DFT results

ωB97M-V/SMD//B3LYP-D4 run on second transition state in the aqueous cleavage of the Ge-S bond of Ge(OH)3-SGeH3 (a cluster model of sulfur-passivated germanium) by H3PO4, 3 further explicit waters, etchant at 1 mol/L, associative path; at this point: Ge-S breaks and H transfer finished: Ge-S WBO (bond to leaving group) = 0.14, intrinsic atomic orbital partial charge on the central germanium atom = 1.76 e, q_IAO(leaving S) = -0.81 e